Computed values

compound, symmetry, case, functional, remark, result
CaMg5Ge2O2, Imm2, -, LDA, -, density of states within about 0.4 eV of the Fermi energy 0.127 states/eV per atom; energy relative to the composition-weighted average of Ca₃GeO and Mg₃GeO in their Imma forms 12.53 meV per atom
Gd₃TiO, P4̄m2, on the lattice of Gd3ZrO, PBEsol, doubtful, density of states within about 0.4 eV of the Fermi energy 1.199 states/eV per atom; max. Γ phonon freq. (computed cell) 373.1 1/cm; max. atomic spin moment m_s 6.942 μ_B
La2Ti4Co3Ir, Amm2, -, r²SCAN, -, density of states within about 0.4 eV of the Fermi energy 0.862 states/eV per atom; max. Γ phonon freq. (computed cell) 310.0 1/cm; energy relative to the composition-weighted average of LaTi₂Ir₂ and LaTi₂Co₂ in their I4/mmm forms -0.156 meV per atom
ScNbSn, P4/nmm, -, r²SCAN, -, density of states within about 0.4 eV of the Fermi energy 0.769 states/eV per atom; max. Γ phonon freq. (computed cell) 232.3 1/cm
AlAu, P6̄m2, 1 + 1 superlattice, WC, -, density of states within about 0.4 eV of the Fermi energy 0.330 states/eV per atom
Zr₈FeNi₃, P422, -, HSE06, -, density of states within about 0.4 eV of the Fermi energy 0.742 states/eV per atom; max. Γ phonon freq. (computed cell) 228.9 1/cm; energy relative to the composition-weighted average of Zr₂Ni and Zr₂Fe in their I4/mcm forms 13.09 meV per atom
MgTiZrPd, Cmm2, -, WC, -, density of states within about 0.4 eV of the Fermi energy 0.709 states/eV per atom
TaNb₃Se₈, R3̄m, -, r²SCAN+rVV10, -, density of states within about 0.4 eV of the Fermi energy 0.519 states/eV per atom
Nb₂NiAl₃, P6₃/mmc, -, PBEsol, -, density of states within about 0.4 eV of the Fermi energy 0.485 states/eV per atom; modulus of rigidity (Hill average) 113.3 GPa; E_VRH 277.4 GPa; C11 316.8 GPa; C12 70.63 GPa; C13 106.0 GPa
Ag3Cu2, Fmmm, -, r²SCAN+SOC, -, density of states within about 0.4 eV of the Fermi energy 0.263 states/eV per atom
La₃SbBiAs, C2/c, at 2 GPa, optB88-vdW, -, density of states within about 0.4 eV of the Fermi energy 0.195 states/eV per atom
Nb₄Ni₄SiGe₃, I4mm, -0.75% uniaxial strain along [110], r²SCAN+SOC, -, density of states within about 0.4 eV of the Fermi energy 0.689 states/eV per atom; energy relative to the unstrained structure 0.428 meV per atom; σ_uniaxial (tensile > 0) -1.350 GPa
Sr₄Au, P2/m, -, MS-B86bl, -, density of states within about 0.4 eV of the Fermi energy 0.981 states/eV per atom
SrAgAuAl3, P63/mmc, -, r²SCAN+SOC, -, density of states within about 0.4 eV of the Fermi energy 0.288 states/eV per atom
Mg₆Hf₂ZrIn₃, C2/m, at 2 GPa, r²SCAN+rVV10, -, density of states within about 0.4 eV of the Fermi energy 0.402 states/eV per atom
TaPd2, Cmcm, -, r²SCAN, doubtful: this method may have relaxed the cell to another structure than the given one, density of states within about 0.4 eV of the Fermi energy 0.470 states/eV per atom
Ti₄SnGeAs₂Te₄, I4̄2m, -, HSE06+D3(BJ), -, density of states within about 0.4 eV of the Fermi energy 0.305 states/eV per atom; modulus of rigidity (Hill average) 59.91 GPa; E_VRH 152.4 GPa; max. Γ phonon freq. (computed cell) 311.3 1/cm; polycrystalline Poisson's ratio ν (Hill average) 0.272
RuPt₃Cu₂Al₆, I4mm, -, optB86b-vdW, -, density of states within about 0.4 eV of the Fermi energy 0.333 states/eV per atom
Ti2MoNi, Cmmm, -, PBEsol, doubtful: it relaxed to a cell whose proportions differ from the given one's by over 8%, density of states within about 0.4 eV of the Fermi energy 0.920 states/eV per atom; max. Γ phonon freq. (computed cell) 310.8 1/cm
Mg₂CdIr₉, Imm2, -, HSE06, -, density of states within about 0.4 eV of the Fermi energy 0.397 states/eV per atom; energy relative to the composition-weighted average of MgIr₃ and CdIr₃ in their Imm2 forms -6.737 meV per atom
LaYC₄, Cmmm, -, optPBE-vdW, -, density of states within about 0.4 eV of the Fermi energy 0.324 states/eV per atom; max. Γ phonon freq. (computed cell) 1654 1/cm
RhIn₂, I4/mcm, -, HSE06, -, density of states within about 0.4 eV of the Fermi energy 0.409 states/eV per atom; max. Γ phonon freq. (computed cell) 231.1 1/cm
V3Zn6Al2Ga, C2/m, "-2.25% biaxial strain in the (001) plane, other dimensions held", HSE06, -, density of states within about 0.4 eV of the Fermi energy 0.224 states/eV per atom; energy relative to the unstrained structure 14.72 meV per atom; direction-averaged in-plane stress σ_ip (positive for tension) -8.067 GPa
Pt₃STeSe₄, P1, -, HSE06+D3(BJ), doubtful: it relaxed to a cell whose proportions differ from the given one's by over 8%, density of states within about 0.4 eV of the Fermi energy 0.185 states/eV per atom; energy relative to the composition-weighted average of Pt₃SSe₅ and Pt₃STe₅ in their R3 forms 7.801 meV per atom